DFT results

| Compound | Case | Method | Remark | ¹⁷O C_Q [MHz] |
|---|---|---|---|---|
| a-InGaZnO₄ model prepared by cooling at 3 K/ps | O atom (bonded to 1 In and 2 Ga; 3.18 Å from the defect) at interstitial H (charge +1; as a hydroxyl; nearest metals Ga at 2.3 Å, Ga at 2.6 Å, In at 2.8 Å, In at 3.1 Å and In at 3.1 Å) | LAK on r²SCAN geometries | such values missed their lab check; a learned potential made the glass | 3.41 |